Computed values

Within r²SCAN, Tl3VO4 (Imm2) (-0.75% uniaxial strain along [100]) is found to have a strain-induced change in total energy of 0.192 meV per atom and an axial stress under uniaxial loading (tensile positive) of -0.409 GPa. PdS3Si (C2/m) was studied in LDA (remark: without LO-TO splitting), where its top zone-centre optical mode equals 567 cm^-1. Within HSE06, zirconium orthogermanate (ZrGeO4) (Cmmm) is found to have a unit cell dimension a of 6.505 angstrom, a b lattice parameter of 6.665 angstrom, a cell length c of 3.059 angstrom, a mass density of 5.706 g cm⁻³, an average nearest-neighbor distance of 1.933 angstrom and a d_min(Ge–first shell) of 1.877 angstrom. VPO5 (P4/nmm) was studied in vdW-DF2, where its enthalpy of formation equals -2.33 eV/atom. In the lab, VPO5 (phase not stated) shows a formation enthalpy of -1658.5 kJ/mol (298 K).